Simulation summary

crystal  space group  method  B<sub>0</sub> [GPa]
AsScZr<sub>2</sub>  Cmcm  r²SCAN  99
TaCoRuGa  F-43m  r²SCAN  230